Simulation summary

PET-OMat-S (machine-learned potential) gives a neutral selenium vacancy defect in nickel selenide (space group No. 164) (36-atom cell, Ni-rich) (remark: doubtful: it includes the strain energy of another functional's geometry) an energy of formation of 1.89 eV.
LDA gives a neutral Si vacancy (9-fold site) in Co6ZrSi4 (space group P-6m2) (33-atom cell, from the pure elements) (remark: doubtful: it includes the strain energy of another functional's geometry) an energy of formation of 4.89 eV.
r²SCAN+rVV10 predicts that a neutral Cu-on-Sn antisite in CuSnBiSe3 (space group P21/m) (24-atom cell, from the pure elements) has an energy of formation of 1.24 eV.
HSE06 predicts that a neutral germanium vacancy defect in Au4ZnGe (space group No. 70) (36-atom cell, from the pure elements) (remark: doubtful: it includes the strain energy of another functional's geometry) has an energy of formation of 0.16 eV.
MACE-MPA-0 (machine-learned potential) predicts that a neutral Nb-on-Zr antisite (site 4 of 4) in Zr4TiNbN6 (space group P3m1) (48-atom cell, from the pure elements) (remark: doubtful: the cells may differ in a second way, such as a distortion that only some of them made, so their differences needn't come from the stated change) has an energy of formation of 1.57 eV.
r2SCAN gives a neutral cadmium vacancy defect (site 2 of 2) in Cd4Sn5GeO16 (space group No. 2) (26-atom cell, from the pure elements) an energy of formation of 5.66 eV.
r²SCAN+D3(BJ) gives neutral aluminum on the copper site in LiCuAl2Se4 (space group No. 82) (64-atom cell, from the pure elements) (remark: doubtful: it includes the strain energy of another functional's geometry) an energy of formation of 2.37 eV.
LDA gives a neutral silicon vacancy defect (site 2 of 7) in Sn4GeSi7 (space group No. 8) (36-atom cell, from the pure elements) (remark: doubtful: it includes the strain energy of another functional's geometry) an energy of formation of 1.32 eV.
PBEsol gives neutral oxygen at an interstitial site in TaCr3Al2C2 (space group No. 156) (32-atom cell, from the pure elements) an energy of formation of -2.35 eV.
SCAN gives neutral sulfur on the selenium site in K2Li2SSe (space group No. 99) (24-atom cell, from the pure elements) (remark: doubtful: it includes the strain energy of another functional's geometry) an energy of formation of -0.19 eV.
HSE06 predicts that neutral tungsten on the iron site in V2WFe (space group No. 225) (32-atom cell, from the pure elements) (remark: doubtful: it includes the strain energy of another functional's geometry) has an energy of formation of -1.04 eV.
LDA gives a neutral zirconium vacancy defect in ScZr2ZnN (space group No. 123) (30-atom cell, from the pure elements) (remark: doubtful: it includes the strain energy of another functional's geometry) an energy of formation of 2.90 eV.
HSE06 gives a neutral Sc-on-Ga antisite (site 2 of 3) in Sc6InGa5 (space group Immm) (24-atom cell, from the pure elements) (remark: doubtful: it includes the strain energy of another functional's geometry) an energy of formation of 0.65 eV.
r2SCAN predicts that the neutral ruthenium self-interstitial in Ba2RuN2 (space group No. 139) (25-atom cell, from the pure elements) has an energy of formation of 2.70 eV.
r2SCAN predicts that a neutral gallium vacancy defect in Sc2GaAl2N5 (space group No. 44) (50-atom cell, from the pure elements) has an energy of formation of 7.21 eV.
PET-OMat-S (machine-learned potential) gives a neutral yttrium vacancy defect (site 1 of 3) in Y5Zr3N8 (space group No. 166) (32-atom cell, from the pure elements) an energy of formation of 4.93 eV.